First-principles data

- cubic VGe (space group P2$_1$3): DFT-HSE06 lowest zone-center optical phonon frequency (negative if imaginary) 120.8 1/cm
- cubic BaPt$_4$Cd (space group F$\bar{4}$3m), (001)-plane biaxial strain: +2%, cell clamped out of plane: DFT-HSE06 lowest zone-center optical phonon frequency (negative if imaginary) 52.03 1/cm
- tetragonal ZrCo$_2$P$_2$ (space group I4/mmm): DFT-r2SCAN lowest zone-center optical phonon frequency (negative if imaginary) 149.0 1/cm
- NbWSiC3 (space group P3m1), -0.8% biaxial strain in the (10-10) plane: DFT-r2SCAN lowest zone-center optical phonon frequency (negative if imaginary) 88.86 1/cm
- monoclinic SnSeS$_4$ (space group P2/m), 2 GPa: rVV10 lowest zone-center optical phonon frequency (negative if imaginary) 17.92 1/cm
- tetragonal BaPt$_2$Zn$_2$ (space group I4/mmm): DFT-PBEsol lowest zone-center optical phonon frequency (negative if imaginary) 60.35 1/cm
- monoclinic BaO$_4$ (space group P2/m): r2SCAN+D3(BJ) lowest zone-center optical phonon frequency (negative if imaginary) -67.13 1/cm
- zinc-blende ZnS (space group F-43m), +0.8% biaxial strain in the (110) plane: DFT-r2SCAN lowest zone-center optical phonon frequency (negative if imaginary) 266.1 1/cm, average lattice thermal conductivity at 300 K 34.20 W m⁻¹ K⁻¹, lattice thermal conductivity (κ$_{xx}$ + κ$_{yy}$ + κ$_{zz}$)/3 at 300 K with one isotope per element 37.80 W m⁻¹ K⁻¹ [measured: ZnS (cubic, F-43m): thermal conductivity 27 W/(m K) (single crystal, undoped)]